Calculated properties

At the r2SCAN level, Cr_Ti in rutile titanium(IV) oxide [P42/mnm, No. 136] (net spin 1 μB at charge +1 and 2 μB at charge 0) (remark: depends on the cell's size; from an extrapolated curve; such barriers missed their lab check, and real ones can be far lower) shows a Marcus barrier height for electron trapping at the defect with charge +1 of 0.20 eV.
According to DD-RSH-CAM, Bi_C in orthorhombic Si2CN4 (silicon carbodiimide nitride) [Aea2, No. 41] (remark: spin-orbit coupling matters here, and is left out; a charge may not be stable; the carriers may be the host's own; this method missed its lab check) has an E(−1/−2) - E_VBM of 5.85 eV, an E_CBM - E(−1/−2) of 1.61 eV, an E(−2/−3) - E_VBM of 6.02 eV and an E_CBM - E(−2/−3) of 1.44 eV.
At the ωB97M-V//ωB97X-D3(BJ) level, the gas-phase ligand exchange Ir(cod)Cp + Al(CH3)3 → Ir(CH3)(cod) + Al(CH3)2Cp (cod: 1,5-cyclooctadiene) (remark: not checked against measurements) shows an enthalpy of reaction at 298 K of 180.5 kJ/mol, a ΔG of reaction at 100 °C and 1 bar of 173.1 kJ/mol, a ΔG of reaction at 200 °C and 1 bar of 170.7 kJ/mol, a ΔG of reaction at 300 °C and 1 bar of 168.3 kJ/mol and a ΔG of reaction at 400 °C and 1 bar of 165.7 kJ/mol.
At the r2SCAN level, a free-standing 0.48 nm diameter [10-10] nanowire of Re [P63/mmc] (6 atoms per repeat) (remark: this method missed its lab check on elements' work functions; magnetic here, unlike the bulk, perhaps spuriously) shows a Φ of 4.23 eV.
At the rev-vdW-DF2 level, the band of the antisymmetric N-H stretch of weakly hydrogen-bonded NH2 bonded to Si (3 modes per cell) at the reacting site before the step N-H* + Mo(NtBu)2(NMe2)2 → N-Mo(NtBu)2(NMe2)* + HNMe2 on β-Si3N4(0001) with 6.0 NH2/nm² and 6.0 NH/nm² (1.5 nm² cell) shows a d_avg of the bonds involved in the stretching mode of 1.021 angstrom.
According to PBEsol, the clean TiC(100) surface with an adsorbed Sn_5 cluster (lowest form found, unreacted with the surface) (remark: the same calculation in r2SCAN+rVV10 missed its lab check; a larger cell may hold a lower, longer shape; the program warned about an electronic state) has a mean adsorption energy per atom relative to free atoms (positive = exothermic) of 3.99 eV.
According to HSE06 + one-dimensional multiphonon theory, the La_Zr–V_O center in ordered Hf0.5Zr0.5O2 [Pc, No. 7] (on the O site with 1 Hf + 2 Zr neighbours at a mean 2.11 Å, net spin 1 μB at charge +2 and 0 μB at charge +1) (remark: the host also self-traps holes; such values missed their lab check badly, and real capture can be far faster) has a direct multiphonon hole capture cross-section at 300 K, charge state +1 of 1.5e-17 cm², a direct multiphonon hole capture cross-section at 150 K, charge state +1 of 1.1e-18 cm², a direct multiphonon hole capture cross-section at 450 K, charge state +1 of 5.6e-17 cm², a C_p (300 K, direct multiphonon capture, defect charge q = +1 before capture) of 1.1e-10 cm³/s and an apparent activation energy E_σ for hole capture at charge +1, from the cross-section near 300 K of 0.09 eV.
According to LAK on r2SCAN geometries, an O atom (bonded to 1 Ga and 2 Zn; 2.86 Å from the defect) at interstitial H (charge -1; as H on metal; nearest metals Ga at 1.6 Å, Zn at 1.7 Å, Zn at 2.7 Å, Ga at 2.7 Å and Ga at 3.2 Å) in amorphous oxide of Ga and Zn in the atomic ratio 1:1 (remark: such values missed their lab check; a learned potential made the glass; usually not the lowest form at this charge; includes a lasting rearrangement of the glass) has a nuclear quadrupole coupling constant C_Q of ¹⁷O of 4.38 MHz.